{"formula": "Mn4FeRu3Ni4In4", "sg": "P-43m", "xc": "DFT-HSE06", "E_f [eV per atom]": -0.12}